First-principles data

Formula & Symmetry & Case & Functional & Remark & Result & expt. \\
\hline
Cu2TaO4 & Ccc2 & - & the learned potential PET-MAD, at its own relaxed structure and not DFT's & - & volume after relaxation with a machine learning potential 11.39 Å3/atom; E$_{f}$ (MLIP energies, MLIP-relaxed geometries) -1.731 eV/atom; machine-learned force field energy above the hull of competing phases at MLFF-optimised geometries 127 meV atom⁻¹ & - \\
monoclinic Ca$_{3}$Ba$_{2}$O$_{5}$ & No. 12 & - & r2SCAN+rVV10 & - & ΔE$_{f}$ -3.07 eV/atom & - \\
cubic SrF2 & Fm-3m & (111) surface & r2SCAN & - & ionisation energy 8.11 eV & SrF2 (Fm-3m): ionisation energy = 10.96 eV (printed as work function, counted from valence band top) \\
rhombohedral AlCu$_{3}$Mn$_{2}$ & No. 166 & - & r2SCAN & - & crystal density 6.82 g/cm3; energy above the lowest-energy combination of other phases -12 meV atom⁻¹; cohesive energy 3.82 eV/atom; DOS at E$_{F}$ 0.10 per eV per atom & - \\
monoclinic WVScO$_{7}$ & No. 14 & - & r2SCAN+rVV10 & - & crystal density 5.21 g/cm3; energy above the lowest-energy combination of other phases 34 meV atom⁻¹; cohesive energy 6.56 eV/atom & - \\
triclinic LiSc$_{2}$Cr$_{3}$O$_{12}$C$_{2}$ & No. 2 & - & r2SCAN & - & ΔE$_{f}$ -2.48 eV/atom & - \\
rhombohedral GaC$_{3}$ & No. 166 & - & r2SCAN & - & ΔE$_{f}$ 0.32 eV/atom & - \\
Mn2FeOsO6 & R3 & (10-14) surface & r2SCAN+U & may be polar & surface energy per unit area 1.26 J m-2 & - \\